First-principles data

When Sb2Te3 (antimony(III) telluride) (space group P-3m1) (temperature: 600, carriers: holes, doping: 19) is calculated with AMSET in r2SCAN with spin-orbit coupling, the thermoelectric power from AMSET for 10¹⁹ holes/cm³ at 600 K is 248 μV K⁻¹.
When NaSbTe2 (space group R-3m) (temperature: 600, carriers: holes, doping: 19) is calculated with AMSET in r2SCAN with spin-orbit coupling, the thermoelectric power from AMSET for 10¹⁹ holes/cm³ at 600 K is 568 μV K⁻¹.